[DFT-r2SCAN] Ir3Mg2Ge (#166): reflectance (450 nm) = 60 %, reflectance (550 nm) = 60 %, reflectance (633 nm) = 59 %, reflectance (650 nm) = 59 %
[r²SCAN+U] Fe4MnZnO8 (#216): bulk over shear modulus = 2.56, longitudinal sound speed = 7.28 km/s, transverse sound speed = 3.69 km/s, mean sound speed = 4.13 km/s, Debye temperature = 554 K, minimum lattice thermal conductivity = 1.7 W/(m K)
[DFT-r2SCAN] Ba5Ag4Zn (P4/mmm): energy of formation = -0.21 eV/atom
[DFT-r2SCAN] InPd4Sc5 (#123): electrons per atom (filled shells, Sc 3d) = 1.8, band centre from the Fermi level (filled shells, Sc 3d) = -2.31 eV, electrons per atom (filled shells, Pd 4d) = 9.3, band centre from the Fermi level (filled shells, Pd 4d) = -3.71 eV, electrons per atom (filled shells, In 5s) = 1.2, band centre from the Fermi level (filled shells, In 5s) = -5.93 eV
[r²SCAN+rVV10 shifted to the HSE06 gap] LiRb2Sb (#63): theoretical onset above band gap = 0.27 eV, onset of direct absorption at 10 per μm = 2.32 eV, direct absorption at 589 nm = 5.8 per μm, efficiency of an ideal solar cell 0.5 μm thick by direct absorption = 23.8 %
[DFT-r2SCAN] Al3PtMg (#11): interband ε2 (0.5 eV) = 51, interband ε2 (0.75 eV) = 53, interband ε2 (1 eV) = 46, interband ε2 (1.25 eV) = 37, interband ε2 (1.5 eV) = 31, interband ε2 (2 eV) = 21
[DFT-r2SCAN] Zn8Au3Sr3 (#71): states at Fermi level with spin-orbit coupling = 0.42 per eV per atom
[r²SCAN+rVV10] Rb2LiGeI5 (Cmc21): theoretical band gap = 2.37 eV
[DFT-r2SCAN] NiMn3 (#123): states at the Fermi level per eV per atom of its element (Mn 3d) = 0.42, states at the Fermi level per eV per atom of its element (Ni 3d) = 0.82
[r²SCAN+rVV10] RuBrCl6 (C2/c): electron density of states mass = 22 m_e, effective density of conduction states at 300 K = 2.6e+21 per cm³, distance to the next conduction band of its spin = 0.00 eV, hole mass = 6.1 m_e, hole density of states mass = 6.8 m_e, effective density of valence states at 300 K = 4.4e+20 per cm³
[DFT-r2SCAN] MnNiSb6 (C2/m): energy of formation = -0.10 eV/atom
[r²SCAN+rVV10] CaAgNaBr4 (#74): distance to the next valence band = 0.00 eV